Calculated properties

Y8Pt3PSe4 (R-3m), neutral P-on-Pt antisite, 32-atom cell / HISS / average DOS within approximately ±0.4 eV of the Fermi level 0.489 states/eV per atom